Nb-Cr-Mn compound Nb₂CrMn (P4/mmm, No. 123)
functional: r²SCAN
partial DOS of Nb 4d states at E_F per eV and Nb atom: 0.25
partial DOS of Cr 3d states at E_F per eV and Cr atom: 0.58
partial DOS of Mn 3d states at E_F per eV and Mn atom: 0.41

calcium zinc antimonide CaZn₃Sb₃ (P6₃/m, No. 176)
functional: r²SCAN+rVV10
partial DOS of Ca 3d states at E_F per eV and Ca atom: 0.15
partial DOS of Zn 3d states at E_F per eV and Zn atom: 0.026
partial DOS of Sb 5s states at E_F per eV and Sb atom: 0.009
partial DOS of Sb 5p states at E_F per eV and Sb atom: 0.81

Ba5Ga2Al3Pb (P-6m2)
functional: r²SCAN
partial DOS of Ba 5d states at E_F per eV and Ba atom: 0.19
partial DOS of Ga 4s states at E_F per eV and Ga atom: 0.023
partial DOS of Ga 4p states at E_F per eV and Ga atom: 0.30
partial DOS of Al 3p states at E_F per eV and Al atom: 0.18
partial DOS of Pb 6s states at E_F per eV and Pb atom: 0.002
partial DOS of Pb 6p states at E_F per eV and Pb atom: 0.36

La6BiP2Te3 (C2/m)
functional: r²SCAN+rVV10
partial DOS of Te 5p states at E_F per eV and Te atom: 0.059

zirconium niobium indium carbide Zr₄Nb₂In₃C₃ (C2/c, No. 15)
functional: r²SCAN
partial DOS of Zr 4d states at E_F per eV and Zr atom: 0.61
partial DOS of Nb 4d states at E_F per eV and Nb atom: 0.84
partial DOS of In 5s states at E_F per eV and In atom: 0.017
partial DOS of In 5p states at E_F per eV and In atom: 0.12
partial DOS of C 2p states at E_F per eV and C atom: 0.040

Dy4FeGa12 (Im-3m)
functional: r²SCAN
partial DOS of Dy 5d states at E_F per eV and Dy atom: 0.24
partial DOS of Fe 3d states at E_F per eV and Fe atom: 0.77
partial DOS of Ga 4s states at E_F per eV and Ga atom: 0.052
partial DOS of Ga 4p states at E_F per eV and Ga atom: 0.14

samarium platinum silicide SmPt₂Si₂ (P4/nmm, No. 129)
functional: r²SCAN
partial DOS of Sm 5d states at E_F per eV and Sm atom: 0.68
partial DOS of Pt 5d states at E_F per eV and Pt atom: 0.32
partial DOS of Si 3p states at E_F per eV and Si atom: 0.33

hafnium titanium nitride Hf₄TiN₄ (I4/m, No. 87)
functional: r²SCAN
partial DOS of Hf 5d states at E_F per eV and Hf atom: 0.44
partial DOS of Ti 3d states at E_F per eV and Ti atom: 1.27
partial DOS of N 2p states at E_F per eV and N atom: 0.099

niobium gold carbide Nb₃AuC (Cmcm, No. 63)
functional: r²SCAN
partial DOS of Nb 4d states at E_F per eV and Nb atom: 0.95
partial DOS of Au 5d states at E_F per eV and Au atom: 0.19
partial DOS of C 2p states at E_F per eV and C atom: 0.061

ordered Ba₀.₃Sr₀.₄Ca₀.₃ (Pm, No. 6)
functional: r²SCAN
partial DOS of Ba 5d states at E_F per eV and Ba atom: 0.70
partial DOS of Sr 4d states at E_F per eV and Sr atom: 0.63
partial DOS of Ca 3d states at E_F per eV and Ca atom: 0.42

Ti-Co-Pt compound Ti₂Co₂Pt (Cmcm, No. 63)
functional: r²SCAN
partial DOS of Ti 3d states at E_F per eV and Ti atom: 0.45
partial DOS of Co 3d states at E_F per eV and Co atom: 0.32
partial DOS of Pt 5d states at E_F per eV and Pt atom: 0.18

Sr-La-Pd compound SrLaPd₁₀ (Pmmm, No. 47)
functional: r²SCAN
partial DOS of Sr 4d states at E_F per eV and Sr atom: 0.17
partial DOS of La 5d states at E_F per eV and La atom: 0.21
partial DOS of La 4f states at E_F per eV and La atom: 0.030
partial DOS of Pd 4d states at E_F per eV and Pd atom: 0.96

FeNiP (P-62m)
functional: r²SCAN
partial DOS of Fe 3d states at E_F per eV and Fe atom: 0.79
partial DOS of Ni 3d states at E_F per eV and Ni atom: 0.25
partial DOS of P 3p states at E_F per eV and P atom: 0.12

Pd15PtBi4 (P4/mmm)
functional: r²SCAN
partial DOS of Pd 4d states at E_F per eV and Pd atom: 0.29
partial DOS of Pt 5d states at E_F per eV and Pt atom: 0.90
partial DOS of Bi 6s states at E_F per eV and Bi atom: 0.032
partial DOS of Bi 6p states at E_F per eV and Bi atom: 0.35

Ca-Y-Bi compound CaY₄Bi₅ (Immm, No. 71)
functional: r²SCAN+rVV10
partial DOS of Ca 3d states at E_F per eV and Ca atom: 0.13
partial DOS of Y 4d states at E_F per eV and Y atom: 0.16
partial DOS of Bi 6s states at E_F per eV and Bi atom: 0.003
partial DOS of Bi 6p states at E_F per eV and Bi atom: 0.32

Pa2FePt3Si4 (P-4m2)
functional: r²SCAN
partial DOS of Pa 6d states at E_F per eV and Pa atom: 0.21
partial DOS of Pa 5f states at E_F per eV and Pa atom: 0.83
partial DOS of Fe 3d states at E_F per eV and Fe atom: 0.41
partial DOS of Pt 5d states at E_F per eV and Pt atom: 0.097
partial DOS of Si 3p states at E_F per eV and Si atom: 0.12